In2SbBi (P4mm) | PBE | mean density of states in a window of roughly ±0.2 eV centred on EF 0.255 states/eV per atom | average band velocity magnitude at EF 6.648 10⁵ m/s
MoCo2Al (P4/mmm) | r²SCAN (remark: doubtful: it relaxed to a cell whose proportions differ from the given one's by over 8%) | mean density of states in a window of roughly ±0.2 eV centred on EF 0.478 states/eV per atom | average band velocity magnitude at EF 2.880 10⁵ m/s | spin polarization near the Fermi level 83.51 % | Hill-averaged shear modulus GH 102.6 GPa | polycrystalline Young's modulus (Hill) 264.7 GPa | elastic constant C11 387.7 GPa
hafnium disilicide (HfSi2) (I4/mmm) | rev-vdW-DF2 | mean density of states in a window of roughly ±0.2 eV centred on EF 0.692 states/eV per atom | average band velocity magnitude at EF 5.399 10⁵ m/s | relative energy vs. the Cmcm polymorph 248.5 meV/atom
B1 indium(III) nitride | rev-vdW-DF2 (remark: doubtful) | mean density of states in a window of roughly ±0.2 eV centred on EF 0.028 states/eV per atom